Relaxed structures from a DFT study of the reaction CH3* → CH2* + H* (decomposition of an adsorbed fragment; the group's H moves to a surface Ga atom that is two bonds from its site, and its C atom bonds to a surface As atom that is bonded to its site) at two bonded surface atoms (Ga-CH3 and As-H) on otherwise clean GaAs(110)

They can include metastable forms and reference structures, such as a clean host or a free molecule. Learned potentials proposed many of the starting structures, and made any amorphous part.

A slab (As30CGa30H16), relaxed in r2SCAN+rVV10 with the first 24 atoms held:
77
Lattice="11.9806 0 0 0 11.2954 0 0 0 25" pbc="T T F"
H 0 0.529 6.033
H 3.994 0.529 6.033
H 7.987 0.529 6.033
H 1.997 3.73 6
H 5.99 3.73 6
H 9.984 3.73 6
H 0 6.176 6.033
H 3.994 6.176 6.033
H 7.987 6.176 6.033
H 1.997 9.378 6
H 5.99 9.378 6
H 9.984 9.378 6
As 0 1.412 7.282
As 3.994 1.412 7.282
As 7.987 1.412 7.282
Ga 1.997 2.824 7.282
Ga 5.99 2.824 7.282
Ga 9.984 2.824 7.282
As 0 7.06 7.282
As 3.994 7.06 7.282
As 7.987 7.06 7.282
Ga 1.997 8.472 7.282
Ga 5.99 8.472 7.282
Ga 9.984 8.472 7.282
Ga 0.011 5.571 9.239
Ga 3.985 5.574 9.247
Ga 7.984 5.57 9.234
Ga 0.003 11.222 9.241
Ga 3.992 11.221 9.246
Ga 7.987 11.213 9.232
As 1.999 4.148 9.302
As 5.985 4.163 9.288
As 9.987 4.168 9.289
As 1.998 9.805 9.299
As 5.986 9.804 9.298
As 9.986 9.81 9.285
As 7.999 1.322 11.242
Ga 6.009 2.736 11.249
As 7.984 6.972 11.247
Ga 9.987 8.379 11.242
As 3.996 1.343 11.263
As 11.979 1.316 11.261
Ga 1.98 2.748 11.296
Ga 9.994 2.749 11.256
As 3.982 6.941 11.293
As 0.001 6.964 11.261
Ga 2 8.389 11.277
Ga 5.973 8.375 11.267
As 5.996 4.171 13.225
As 10 9.807 13.225
As 1.963 4.106 13.303
As 9.981 4.168 13.259
Ga 0.022 5.587 13.316
Ga 7.991 5.601 13.294
As 1.997 9.848 13.275
As 6.016 9.82 13.268
Ga 4.028 11.228 13.271
Ga 8.018 11.239 13.279
Ga 11.968 11.278 13.341
Ga 3.948 5.552 13.367
Ga 9.953 2.308 14.798
Ga 1.988 7.988 14.821
Ga 5.987 7.966 14.815
Ga 9.987 7.986 14.799
Ga 6.317 2.649 15.049
As 3.561 1.282 15.339
Ga 1.577 2.775 15.336
As 8.024 1.072 15.455
As 11.851 1.094 15.503
As 3.986 6.804 15.502
As 7.99 6.785 15.463
As 11.975 6.797 15.478
H 3.341 0.146 16.311
C 4.856 2.41 16.313
H 4.305 3.306 16.593
H 1.8 3.683 16.58
H 5.192 1.868 17.195

A slab (As30CGa30H16), relaxed in r2SCAN+rVV10 with the first 24 atoms held:
77
Lattice="11.9806 0 0 0 11.2954 0 0 0 25" pbc="T T F"
H 0 0.529 6.033
H 3.994 0.529 6.033
H 7.987 0.529 6.033
H 1.997 3.73 6
H 5.99 3.73 6
H 9.984 3.73 6
H 0 6.176 6.033
H 3.994 6.176 6.033
H 7.987 6.176 6.033
H 1.997 9.378 6
H 5.99 9.378 6
H 9.984 9.378 6
As 0 1.412 7.282
As 3.994 1.412 7.282
As 7.987 1.412 7.282
Ga 1.997 2.824 7.282
Ga 5.99 2.824 7.282
Ga 9.984 2.824 7.282
As 0 7.06 7.282
As 3.994 7.06 7.282
As 7.987 7.06 7.282
Ga 1.997 8.472 7.282
Ga 5.99 8.472 7.282
Ga 9.984 8.472 7.282
Ga 3.988 5.568 9.235
Ga 7.999 5.573 9.243
Ga 11.976 5.574 9.244
Ga 3.992 11.207 9.223
Ga 7.989 11.223 9.249
Ga 11.978 11.224 9.243
As 1.992 4.158 9.298
As 5.993 4.169 9.282
As 9.987 4.152 9.304
As 1.989 9.805 9.291
As 5.997 9.803 9.297
As 9.984 9.811 9.294
As 3.98 1.326 11.221
Ga 5.988 2.727 11.228
Ga 1.983 8.361 11.245
As -0.001 1.314 11.267
As 7.983 1.328 11.277
Ga 1.977 2.748 11.28
Ga 9.988 2.742 11.29
As 3.997 6.969 11.25
As 8.015 6.954 11.277
As 11.958 6.961 11.273
Ga 6.011 8.368 11.26
Ga 9.982 8.422 11.286
As 5.992 4.207 13.173
As 1.976 9.78 13.243
Ga 3.984 11.14 13.169
As 1.995 4.132 13.271
As 10.006 4.121 13.329
Ga 0.021 5.576 13.33
Ga 3.95 5.595 13.299
Ga 8.016 5.583 13.347
As 6.008 9.809 13.256
As 9.967 9.887 13.276
Ga 0.032 11.274 13.349
Ga 7.942 0.03 13.388
Ga 1.993 7.955 14.825
Ga 5.984 7.964 14.81
Ga 9.988 8.023 14.803
Ga 10.203 2.239 14.871
Ga 5.896 2.753 15.042
As 3.944 1.388 15.061
Ga 1.889 2.799 15.322
As 0.183 1.1 15.518
As 3.998 6.77 15.48
As 7.999 6.812 15.484
As 11.963 6.8 15.484
As 8.336 0.944 15.68
H 4.131 0.534 16.292
C 7.232 2.483 16.385
H 7.874 3.345 16.556
H 2.092 3.689 16.578
H 6.815 2.126 17.325
